Simulation summary

## V_Si near the Al<sub>2</sub>O<sub>3</sub>/4H-SiC(0001) interface, in 4H-SiC at 0.8 Å from interface 1, the Si-face (0001) side contacting Al<sub>2</sub>O<sub>3</sub>, (3C, 1O)-coordinated site
HISS results
remark: one site in one model; the defect moves or rebonds away from this site; includes a wider rearrangement of the stack; not converged with the cell's size; a broken-symmetry spin state; the same calculation in HSE06 missed its lab check
effective correlation energy U_eff at charge state -2: -1.00 eV

## oxygen interstitial close to the amorphous HfO<sub>2</sub>/amorphous In<sub>2</sub>O<sub>3</sub> interface, inside the amorphous In<sub>2</sub>O<sub>3</sub> film, 5.0 Å off interface 2, +2 state bonded to 2 indium and 1 oxygen, -2 state bonded to 3 indium
r2SCAN results
remark: one site in one model; includes a wider rearrangement of the stack; the defect moves or rebonds away from this site; not converged with the cell's size; the same calculation in HSE06 missed its lab check
effective correlation energy U_eff at charge state -1: -0.47 eV

## V_Si near the SiO<sub>2</sub>/4H-SiC(1-100) interface, 0.2 Å from interface 2 inside the 4H-SiC, coordinated by 3 C and 1 O
HSE06 results
remark: one site in one model; the defect moves or rebonds away from this site; a broken-symmetry spin state; this method missed its lab check
effective correlation energy U_eff at charge state 0: 0.67 eV
effective correlation energy U_eff at charge state -1: -0.20 eV

## interstitial H near the interface of SiO2 on GaN(1-100), 0.1 Å into the amorphous SiO2 from interface 1, bonded to 1 O at charge +1, bonded to 1 Si at charge -1
HSE06 results
remark: one site in one model; the H stays a proton, with its electrons on the stack's own atoms; its depth differs with its charge; this method missed its lab check
effective correlation energy U_eff at charge state 0: -1.01 eV